First-principles data

PBEsol on HSE06 geometries gives an O vacancy (charge +2; 4.2 Å into the amorphous Al2O3 from the interface; nearest its centre are Al at 1.9 Å, O at 2.0 Å and O at 2.1 Å) in a stack of amorphous HfO₂ film on amorphous Al₂O₃ (remark: atoms' shifts narrowly missed their lab check; one small model of the interface; includes a wider rearrangement of the stack) an initial-state Al 2p binding-energy shift caused by the defect (one atom 1.9 Å from the defect's centre) of 0.68 eV, an initial-state O 1s binding-energy shift caused by the defect (one atom 2.0 Å from the defect's centre) of 1.40 eV, an initial-state O 1s binding-energy shift caused by the defect (one atom 2.1 Å from the defect's centre) of 0.40 eV, an initial-state Al 2p binding-energy shift caused by the defect (one atom 2.2 Å from the defect's centre) of 0.81 eV, an initial-state O 1s binding-energy shift caused by the defect (one atom 2.4 Å from the defect's centre) of 0.47 eV and an initial-state O 1s binding-energy shift caused by the defect (one atom 2.5 Å from the defect's centre) of 0.54 eV. PBEsol on HSE06 geometries gives an O vacancy (charge +2; 1.2 Å into the amorphous Al2O3 from the interface; nearest its centre are Al at 2.2 Å, O at 2.2 Å and O at 2.6 Å) in a stack of amorphous Al₂O₃ film on amorphous In₃GaZn₂O₈ (remark: atoms' shifts narrowly missed their lab check; one small model of the interface; includes a wider rearrangement of the stack) an initial-state Al 2p binding-energy shift caused by the defect (one atom 2.8 Å from the defect's centre) of 0.32 eV, an initial-state O 1s binding-energy shift caused by the defect (one atom 2.9 Å from the defect's centre) of 0.66 eV, an initial-state O 1s binding-energy shift caused by the defect (one atom 3.0 Å from the defect's centre, the lower in value of 2 sorts there) of -0.12 eV, an initial-state O 1s binding-energy shift caused by the defect (one atom 3.0 Å from the defect's centre, the higher in value of 2 sorts there) of 0.24 eV, an initial-state O 1s binding-energy shift caused by the defect (one atom 3.1 Å from the defect's centre) of 0.07 eV and an initial-state O 1s binding-energy shift caused by the defect (one atom 3.2 Å from the defect's centre) of 0.23 eV.